Simulation summary

| compound | symmetry | case | functional | remark | result |
|---|---|---|---|---|---|
| monoclinic ordered K₁.₅Na₀.₅AuSb | Pm | - | HSE06 | doubtful: it includes the strain energy of another functional's geometry | formation enthalpy -0.5 eV/atom |
| CoNiSn | P-62m | - | MACE-MPA-0 (machine-learned potential) | - | K0 140 GPa |
| rhombohedral TiW₂Mo₄Al | R3m | uniaxial [0001] strain of -1% | PBEsol | - | average volume per atom 15 A^3/atom |
| orthorhombic Zr₃Al₄ | Immm | - | PBEsol | - | electronic density of states near the Fermi level (within about 0.2 eV) 0.426 states/eV per atom |